According to HSE06-D3//r2SCAN+rVV10, ZnEt2 adsorbed on hydroxylated wurtzite ZnO(0001), with 5.6 bridging OH per nm² (coverage 0.92 per nm², reacted: split into ZnC2H5 (on O) and C2H5 (on Zn), 1 Zn-C bond opened) (remark: not checked against measurements; the slab has an unscreened polarization field; other products may be lower) has an energy of reactive adsorption from the gas phase, negative for exothermic adsorption of -2.00 eV.
At the RPBE level, HF adsorbed on bare ZrN(100) (coverage 0.73 per nm², reacted: split into F (on Zr) and H (on Zr), 1 F-H bond opened) (remark: the same calculation in r2SCAN+rVV10 missed its lab check; the program warned about an electronic state) shows an energy of reactive adsorption from the gas phase, negative for exothermic adsorption of -2.08 eV.
According to HSE06-D3//r2SCAN+rVV10, GaEt3 adsorbed on bare Si(100), with buckled dimers (p(2×2)) (coverage 0.85 per nm², reacted: split into GaC4H10 (on Si) and C2H5 (on Si), 1 Ga-C bond opened) (remark: the same calculation in r2SCAN+rVV10 missed its lab check; other products may be lower) has an energy of reactive adsorption from the gas phase, negative for exothermic adsorption of -3.33 eV.
At the vdW-DF2 level, BCl₃ on clean W(110) (coverage 0.88 per nm², reacted: split into BCl (on W) and 2 × Cl (on W), 2 B-Cl bonds opened) (remark: the same calculation in r2SCAN+rVV10 missed its lab check; other products may be lower) shows an energy of reactive adsorption from the gas phase, negative for exothermic adsorption of -3.18 eV.